{"formula": "LiGaGe", "sg": "P6_3mc", "xc": "r²SCAN", "enthalpy of formation [eV/atom]": -0.32}
{"formula": "TiTa2Ru3", "sg": "P4/mmm", "xc": "r²SCAN", "enthalpy of formation [eV/atom]": -0.52}